{"compound": "triclinic Ta2O2N", "space_group": "P1", "method": "r2SCAN", "mean atomic volume [Å^3/atom]": 11.5}
{"compound": "rhombohedral SnLiBr3", "space_group": "R3c", "method": "r²SCAN+rVV10", "mean atomic volume [Å^3/atom]": 28.8}
{"compound": "triclinic Ru2Si2O9", "space_group": "P1", "method": "r²SCAN+rVV10", "mean atomic volume [Å^3/atom]": 12.0}
{"compound": "orthorhombic GaY2P3", "space_group": "Imm2", "system": "non-spin-polarized", "method": "r²SCAN+rVV10", "mean atomic volume [Å^3/atom]": 22.1}